Au₈Al₂Sn (C2/m), XPS Au 4f signal, reference: gold, in space group 225 | r2SCAN | binding energy from the Fermi level: 84.67 eV | binding energy shift: 0.67 eV | initial state part of the shift: 0.63 eV | screening part of the shift: 0.04 eV
KCu₄S₃ (P4/mmm) | r2SCAN | plasma energy: 2.2 eV | root mean square Fermi speed: 0.28 ×10⁶ m/s | coupling weighted logarithmic mean phonon energy: 11 meV | coupling weighted root mean square phonon energy: 16 meV | lambda times mean square phonon energy: 72 meV² | phonon energy below which half of lambda lies: 10 meV
CrPSeS₃ (C2/m) | r2SCAN+rVV10 | isochoric specific heat at 298 K: 0.498 J/(g K)
Zn₂Si₂AsP₃ (C2) | r2SCAN + spin-orbit coupling | undoped Seebeck coefficient (best conducting, 900 K): 9 μV/K | undoped Seebeck coefficient (second, 900 K): -208 μV/K | undoped Seebeck coefficient (third, 900 K): -31 μV/K
α-Sr3(PO4)2 (R-3m), electrons | r2SCAN + spin-orbit coupling | highest power factor over relaxation time (300 K): 11 ×10¹⁰ W/(m K² s) | highest power factor over relaxation time (600 K): 28 ×10¹⁰ W/(m K² s) | highest power factor over relaxation time (900 K): 48 ×10¹⁰ W/(m K² s)
TiIrPtZn (I-4m2) | PBEsol + spin-orbit coupling | plasma energy: 5.0 eV | root mean square Fermi speed: 0.65 ×10⁶ m/s | states of both spins at Fermi level: 0.33 per eV per atom | electron phonon coupling lambda: 0.22 | transport electron phonon coupling: 0.23 | phonon energy below which half of the transport coupling lies: 16 meV
MgH4C4O6 (C2/c), holes | r2SCAN + spin-orbit coupling (remark: The holes are so heavy that they may hop rather than move in bands, which the calculation assumes) | Seebeck coefficient at 600 K (doping 1e+18 per cm³): 783 μV/K | Seebeck coefficient at 600 K (doping 1e+19 per cm³): 584 μV/K | Seebeck coefficient at 600 K (doping 1e+20 per cm³): 386 μV/K | Seebeck coefficient at 600 K (doping 1e+21 per cm³): 184 μV/K
Gd2GeI2 (P-3m1), at 600 K | r2SCAN+rVV10 | lattice thermal conductivity within one 100 nm grain (a): 2.6 W/(m K) | lattice thermal conductivity within one 100 nm grain (b): 2.6 W/(m K) | lattice thermal conductivity within one 100 nm grain (c): 0.29 W/(m K)